crystal & space group & system & theory & largest spin moment on one atom [μB] \\
\hline
MgCdSTe & No. 24 & neutral magnesium vacancy, 32-atom simulation cell & SCAN+rVV10 & 0.110 \\